DFT results

| Crystal | System | Theory | Result |
|---|---|---|---|
| fluorinated monoclinic HfO2(-111), with 18.3 F per nm², then modified (O replaced by 2 F: 2.3 per nm²) | recoil ejection of HfF from the surface, kick along the outward normal to the group HfF as a whole, which has 4 Hf-F and 1 Hf-O bonds to the surface and whose Hf lies 2.01 Å below the highest atom, 1.31 nm² cell at 0 K, one trajectory after a recoil of 11.92 eV, the departing fragment being the kicked atoms with any ligands that hung on them, less any that have broken away | r2SCAN molecular dynamics | sphere-projected magnetic moment of the leaving fragment at 215.53 fs 0.20 μB |
| HF-treated Si(111) (starting termination of one H per top Si, uptake of 5.2 HF per nm²) | recoil ejection of SiF3 from the surface, kick along the outward normal to the group SiF3 as a whole, which has 1 Si-Si bond to the surface and whose Si lies 1.13 Å below the highest atom, 1.15 nm² cell at 0 K, one trajectory after a recoil of 6.271 eV, the departing fragment being the kicked atoms with any ligands that hung on them, less any that have broken away | r2SCAN molecular dynamics | sphere-projected magnetic moment of the leaving fragment at 146.8 fs 0.00 μB; sphere-projected magnetic moment of the leaving fragment at 191.8 fs 0.02 μB |